Simulation summary

MoNbS5Te3W2 (No. 6), (001) plane strained biaxially by -3%
functional: DFT (LDA)
computed energy gap: 0.00 eV

2H-Si0.5Ge0.5, under uniaxial strain of -0.75% in the [1-100] direction
functional: DFT-PBE
computed energy gap: 0.33 eV
experiment: Si0.5Ge0.5 (alloy, amorphous): optical gap = 1.43 eV (film, hydrogenated a-Si,Ge:H, about 50 at.% Ge, magnetron sputtered, Tauc plot)

hexagonal-diamond Ge (P63/mmc), +3.6% biaxial strain in the (0001) plane
functional: DFT-PBE
computed energy gap: 0.00 eV

Al4AsSb3 (I-42m), +2.4% biaxial strain in the (001) plane, other dimensions held
functional: PBE0@PBE
computed energy gap: 2.05 eV

Hg3SeTe2 (P3m1)
functional: DFT-HSE06
computed energy gap: 0.00 eV

BiGa2I (No. 187)
functional: rev-vdW-DF2
computed energy gap: 0.00 eV

GeHfO8Ti2 (No. 25)
functional: r2SCAN0
computed energy gap: 5.00 eV

CuGaO4Si (No. 9), (001) plane strained biaxially by +3%
functional: HSE06+D4
computed energy gap: 1.87 eV